compound, system, theory, remark, energy of the molecule beside the bond before it reacts (relative to the free gas and the empty glass) [eV]
a-SiBCN containing 8 at.% H (Si28B24N54C8H10 cell), "reaction B-C + NH3 → B-NH2 + H-C of one molecule with one B-C bond, attack on B (linked to 2 N, 1 C) with C leaving (linked to 3 B, 1 Si, at 104°/113°/133° to the breaking bond), for one representative linkage of 1.62 Å", rev-vdW-DF2 on r2SCAN+rVV10 geometries, not checked against measurements; the glass is a bond-switching model; other bonds change too; this glass's gap and easiest reactions may be those of defects, -0.90
amorphous SiO2 with one OH group to six Si (modelled as Si36O75H6), "reaction Si-OH + H2O → Si-OH + H2O of one molecule with one Si-OH bond, at one 1.62 Å bond picked for a low transition state, with the attacked Si bonded to 4 O, and the leaving O to 1 H and 1 Si at an angle of 114° to the bond", r2SCAN on r2SCAN+rVV10 geometries, not checked against measurements; the glass is a bond-switching model, -0.66
amorphous-phase ZrO2, "reaction Zr-O + H2 → Zr-H + H-O of one molecule with one Zr-O bond, single reaction site picked for a low TS: breaking bond 2.07 Å, first shell of attacked Zr 6 O, first shell of leaving O 3 Zr, angles to the bond at leaving atom 126° and 129°", rev-vdW-DF2 on r2SCAN+rVV10 geometries, not checked against measurements; a learned potential made the glass; other bonds change too; the search is unsure in glasses with a metal, 0.55
porous organosilicate glass (SiCOH) with two methyl groups to three Si (modelled as Si27C18O45H54), "reaction Si-O + H2 → Si-H + H-O of one molecule with one Si-O bond, at one 1.62 Å bond picked for a low transition state, with the attacked Si bonded to 3 O and 1 C, and the leaving O to 2 Si at an angle of 136° to the bond", r2SCAN+rVV10, not checked against measurements; the glass is a bond-switching model, -0.10